Calculated properties

Ni₃PdMn₃Fe₇ (#99) | DFT-PBEsol (remark: doubtful; without LO-TO splitting) | highest zone-center phonon frequency 291 cm-1
CsIF₂ (#194) | BLYP (remark: without LO-TO splitting) | highest zone-center phonon frequency 431 cm-1
PbSi7C3Ge5 (R3m) | PET-MAD-S 1.6 (machine-learned potential) (remark: without LO-TO splitting) | highest zone-center phonon frequency 783 cm-1
AsSO (#139) | SevenNet-0 (machine-learned potential) (remark: without LO-TO splitting) | highest zone-center phonon frequency 489 cm-1
BaAl2ZrO6 (P4/mmm) | SevenNet-0 (machine-learned potential) (remark: without LO-TO splitting) | highest zone-center phonon frequency 883 cm-1
ZnTa₂C (#166) | DFT-HSE06 (remark: without LO-TO splitting) | highest zone-center phonon frequency 704 cm-1
CdHgSTe (#160), biaxial ε∥ = -1%, (0001) plane | Stillinger-Weber (force field) (remark: without LO-TO splitting) | highest zone-center phonon frequency 333 cm-1
MgBH5 (C2/c) | SevenNet-l3i5 (machine-learned potential) (remark: without LO-TO splitting) | highest zone-center phonon frequency 2389 cm-1
CuKH₃ (#194) | PET-OMat-S (machine-learned potential) (remark: without LO-TO splitting) | highest zone-center phonon frequency 1339 cm-1
Ag₄NiSc₅ (#123) | PET-OMat-S (machine-learned potential) (remark: without LO-TO splitting) | highest zone-center phonon frequency 242 cm-1
TiMo2 (Fd-3m) | EAM (force field) (remark: without LO-TO splitting) | highest zone-center phonon frequency 322 cm-1
PtTi₃ (#63) | DFT-PBEsol (remark: without LO-TO splitting) | highest zone-center phonon frequency 278 cm-1